Simulation summary

Task: estimate the r2SCAN with independent particles and HSE06's gap result for Ba2GeMg3Sb2 (space group P63/mmc) (gap: HSE06, wavelength: 589, thickness: 50).
Answer: spread of the onset of absorption between polarisations 0.08 eV, absorption coefficient at 589 nm 27.24 per μm, limiting solar efficiency of a film 50 nm thick 13.6 % and electronic permittivity by independent particles 11.61

Q: What does r2SCAN+D4 with independent particles and HSE06's gap give for Br9OP (space group P21/m)?
A: The spread of the onset of absorption between polarisations is 0.12 eV.